Within r2SCAN ΔSCF on r2SCAN+rVV10 geometries, an O atom (bonded to O and Al of the surface) of adsorbed atomic O on bare α-Al2O3(0001) (coverage 0.73 per nm²) is found to have an initial-state part of the O 1s shift (relative to the substrate's own line) of 1.63 eV.
Within r2SCAN ΔSCF on r2SCAN+rVV10 geometries, an O atom (bonded to O and Si of the surface; accepting an H bond from O) of adsorbed atomic O on α-cristobalite SiO₂(101) surface with 2.4 OSi(CH3)3 and 2.4 OH groups per nm² (coverage 0.61 per nm²) (remark: not checked against measurements; one of several forms of this termination; at best metastable, as a reacted form is lower; a bond of the surface opens) is found to have an initial-state part of the O 1s shift (relative to O bonded to 2 H in gaseous H2O) of 1.63 eV.
Within r2SCAN ΔSCF on r2SCAN+rVV10 geometries, an O atom (in C6H18HfN3O3; bonded to H and O; donating an H bond to O) of the adsorbed product of the step O-Hf(NMe2)3* + O3 → O-Hf(NMe2)2(NMeCH2-OOOH)* (earlier: Hf(NMe2)4 binds at O-H and loses NMe2 as HNMe2) on surface-hydroxylated m-HfO₂(-111) (2.3 OH_t and 2.3 OH_br per nm²) (coverage 0.76 per nm²) (remark: not checked against measurements; the product may have lower forms) is found to have an initial-state part of the O 1s shift (relative to O bonded to O in gaseous O3) of -1.15 eV.
Within r2SCAN ΔSCF, a nearest-neighbor Oᵢ–Mg_{Zn} pair in InGaZnO₄ (P2/m) (Ga and Zn ordered in rows, charge +2, atom: O with 2 O at 1.46 to 1.51 Å, 1 In at 2.29 Å and 1 Mg at 2.39 Å, part of the defect) (remark: such values missed their lab check) is found to have an initial-state part of the O 1s shift (relative to the mean over O's sites in the perfect crystal) of 5.48 eV.
An O atom (bonded to 1 Al at 1.82 Å and 2 Zr at 2.05 to 2.18 Å; 1.7 Å from the defect's centre; 1.3 Å into the amorphous ZrO2 from the interface) at an O vacancy (charge +1; spin moment 1 μB; 1.7 Å into the amorphous ZrO2 from the interface) in a stack of a-ZrO₂-coated a-Al₂O₃ was studied in PBEsol ΔSCF on HSE06 geometries (remark: atoms' shifts narrowly missed their lab check; one small model of the interface; includes a wider rearrangement of the stack; the carrier is trapped on other atoms nearby), where its initial-state part of the O 1s shift (relative to the same atom without the defect) equals -0.05 eV and its final-state (screening) part of the O 1s shift (relative to the same atom without the defect) equals -0.15 eV.
An O atom (bonded to 1 Si at 1.64 Å and 2 Hf at 2.15 to 2.28 Å; 2.3 Å from the defect's centre; 1.2 Å into the amorphous HfO2 from the interface) at an O vacancy (charge +1; spin moment 1 μB; 2.7 Å into the amorphous HfO2 from the interface) in a stack of amorphous HfO2 on amorphous SiO2 was studied in PBEsol ΔSCF on HSE06 geometries (remark: atoms' shifts narrowly missed their lab check; one small model of the interface; includes a wider rearrangement of the stack), where its initial-state part of the O 1s shift (relative to the same atom without the defect) equals 0.90 eV and its final-state (screening) part of the O 1s shift (relative to the same atom without the defect) equals -0.20 eV.
Within PBEsol ΔSCF on HSE06 geometries, an O atom (bonded to 1 H at 0.99 Å, 1 Ga at 1.96 Å and 1 Zn at 2.21 Å; bonded to the added H; 4.0 Å into the amorphous InGa3Zn2O8 from the interface) at W on Ga's site with added H (charge +3; spin moment 1 μB; 2.7 Å into the amorphous InGa3Zn2O8 from the interface) in a stack of amorphous Al2O3 on amorphous InGa3Zn2O8 (remark: atoms' shifts narrowly missed their lab check; one small model of the interface; includes a wider rearrangement of the stack; a lower structure may be missing) is found to have an initial-state part of the O 1s shift (relative to the same atom without the defect) of 1.44 eV and a final-state (screening) part of the O 1s shift (relative to the same atom without the defect) of 0.51 eV.
Within r2SCAN ΔSCF on r2SCAN+rVV10 geometries, an O atom (bonded to Ru, and to Si of the surface; one of 2 alike) of intact adsorbed RuO4 on silicon (100) surface in the 2×1 reconstruction with one chlorine atom bonded to each dimer atom (coverage 0.85 per nm²) (remark: not checked against measurements; at best metastable, as a reacted form is lower; a bond of the surface opens) is found to have an initial-state part of the O 1s shift (relative to O bonded to Ru in gaseous RuO4) of -1.16 eV.